Ba2AuGe3 [P-6m2] was studied in r2SCAN, where its Au–Ge nearest-neighbor distance equals 2.58 angstrom, its distance between nearest germanium atoms equals 2.58 angstrom and its Ba–Au nearest-neighbor distance equals 3.53 angstrom.
Mn3Si5 [P-4n2] was studied in r2SCAN, where its Mn–Si nearest-neighbor distance equals 2.24 angstrom.
ZrFeAs2 [P4/nmm] was studied in r2SCAN, where its Fe–As nearest-neighbor distance equals 2.53 angstrom, its distance between nearest arsenic atoms equals 2.65 angstrom and its Zr–As nearest-neighbor distance equals 2.82 angstrom.
Within r2SCAN+rVV10, C16H16O3 [P-1] is found to have a C–H nearest-neighbor distance of 1.08 angstrom, a distance between nearest carbon atoms of 1.21 angstrom and a C–O nearest-neighbor distance of 1.36 angstrom.
Within r2SCAN+rVV10, RbNaIn2Br8 [I-4m2] is found to have an In–Br nearest-neighbor distance of 2.51 angstrom, a Na–Br nearest-neighbor distance of 3.24 angstrom and a Rb–Br nearest-neighbor distance of 3.34 angstrom.
C20H10Br2O5 [Cc] was studied in r2SCAN+rVV10, where its C–H nearest-neighbor distance equals 1.07 angstrom, its distance between nearest carbon atoms equals 1.36 angstrom, its C–O nearest-neighbor distance equals 1.36 angstrom and its C–Br nearest-neighbor distance equals 1.87 angstrom.
Au5Zn3 [Immm] was studied in r2SCAN, where its Au–Zn nearest-neighbor distance equals 2.68 angstrom.
SrCeVO4 [I4mm] was studied in r2SCAN+U, where its V–O nearest-neighbor distance equals 1.93 angstrom, its Ce–O nearest-neighbor distance equals 2.29 angstrom and its Sr–O nearest-neighbor distance equals 2.41 angstrom.